Simulation summary

When VNi₆Ge₆ in P6/mmm, #191 is calculated with GGA-PBEsol, the bulk modulus is 170 GPa.
We ran MACE-MPA-0 (machine-learned potential) on Hf3Zn2Pb in P4/mmm (remark: doubtful: it relaxed to a cell whose proportions differ from the given one's by over 8%) and found that its bulk modulus is 101 GPa.
We ran PET-OMat-S (machine-learned potential) on Mg₂Zr₂Zn in I4/mmm, #139 and found that its bulk modulus is 64 GPa.
When NiAu₅Cu₆ in Cmmm, #65 is calculated with GGA-PBEsol, the bulk modulus is 176 GPa.
We ran MACE-MPA-0+D3(BJ) (machine-learned potential) on Mg₂CdS₂Se in Cmc2₁, #36 and found that its bulk modulus is 53 GPa.
We ran PET-OMat-S (machine-learned potential) on Cd₅ZnS₄TeSe in Pm, #6 and found that its bulk modulus is 49 GPa.
When TaNbN in P2₁/m, #11 is calculated with PET-OMAD-S (machine-learned potential), the bulk modulus is 245 GPa.
When Mg4ZnSe5 in I-4m2 is calculated with GGA-PBEsol, the bulk modulus is 51 GPa.
When Ba₂La₂SbAs in Cmcm, #63 is calculated with PET-OMat-S (machine-learned potential), the bulk modulus is 30 GPa.
We ran SevenNet-l3i5 (machine-learned potential) on Mg₄NiCu₂ in R-3m, #166 and found that its bulk modulus is 61 GPa.
When LaCN2Cl in P21/m is calculated with r²SCAN, the bulk modulus is 83 GPa.
We ran PET-OMat-S (machine-learned potential) on Y2Cu6Al in P-3m1 and found that its bulk modulus is 95 GPa.
We ran r²SCAN on TiV2MoSi2 in Pm and found that its bulk modulus is 186 GPa.
When Mg3LaY2Zn6In3 in C2 is calculated with MACE-MPA-0 (machine-learned potential), the bulk modulus is 62 GPa.
We ran MACE-MPA-0 (machine-learned potential) on Fe₅Ga in C2/m, #12 and found that its bulk modulus is 181 GPa.
We ran MACE-MPA-0 (machine-learned potential) on Ge₂HfTiO₆ in R3m, #160 and found that its bulk modulus is 99 GPa.
We ran PET-OMat-S (machine-learned potential) on Ba2CrO3F in P4/nmm and found that its bulk modulus is 85 GPa.
We ran GGA-PBEsol on PtSiS in Pca2₁, #29 and found that its bulk modulus is 166 GPa.
When Co₂Pt₆Ni in Fmmm, #69 is calculated with EAM (force field), the bulk modulus is 249 GPa.
We ran GGA-PBEsol on AlGa₂Si₃P₃ in Cm, #8 and found that its bulk modulus is 87 GPa.
We ran PET-OMAD-S+D3(BJ) (machine-learned potential) on Cu2ZnSiS3Te in Cm and found that its bulk modulus is 83 GPa.
When Ti₄Nb₃WCu₄ in I4mm, #107 is calculated with PET-OMat-S (machine-learned potential), the bulk modulus is 144 GPa.
When Sc₅Rh₆Ga in Immm, #71 is calculated with GGA-PBEsol, the bulk modulus is 162 GPa.
When Zr₆MnPb₂ in P-62m, #189 is calculated with PET-OMat-S (machine-learned potential), the bulk modulus is 95 GPa.